Computed values

A surface O atom (bonded to 5 La; 3.3 Å below the adsorbate-free surface's top heavy atom; one of 2 alike) beside reacted H2S (split into SH (on La) and H (on O)) on (0001)-oriented hexagonal La₂O₃ with a hydroxylated surface carrying 10.0 OH sites per nm² (coverage 0.83 per nm²) was studied in r2SCAN+rVV10 (remark: one of several forms of this termination; the surface is metastable, as it has a lower form; other products may be lower), where its minimum O–La bond length equals 2.38 Å and its longest O-La bond distance equals 3.04 Å.